Calculated properties

diamond cubic Si (Fd-3m), Zn interstitial defect, charge +1, spin 1/2, about Td symmetry, nucleus: Si with 4 Si at 2.35 to 2.36 Å, 4.83 Å from the atom with the most spin, mean of 4 alike / r²SCAN on HSE06 geometries (remark: probably depends on the cell's size) / ∫(ρ↑ − ρ↓) dV over the atom's Voronoi cell 0.046 electrons